Within r²SCAN+rVV10, Pmc21 AlInN2(100) [wurtzite (11-20)] on P-4m2 Si3Ge(110) [diamond structure (100)] is found to have a shortest interatomic distance across the interface of 1.74 Å and an interface dipole potential of -0.861 eV.

cubic CaF₂(111) with a rhombohedral KNdTe₂(0001) overlayer was studied in r²SCAN+rVV10 with HSE06 band edges (remark: 4f levels left out), where its valence-band edge of KNdTe₂ above that of CaF₂ equals 7.45 eV and its conduction-band edge of KNdTe₂ above that of CaF₂ equals -0.457 eV.